formula & symmetry & method & volume [Å³/atom] \\
\hline
Rh3Te & I4/mmm & DFT-PBEsol & 18.3 \\